MgHgSn₂As₄ (No. 82); r2SCAN+rVV10; zz component of the Hg electric-field-gradient tensor in its principal axis system: 2.95 ×10²¹ V/m²; Hg-site field-gradient asymmetry parameter: 0.00
BaSbO₂Cl (No. 63), La_Ba, under the most favorable growth conditions for the defect; r2SCAN with HSE06 band edges (remark: further charges may be stable); defect formation energy at mid-gap: 0.67 eV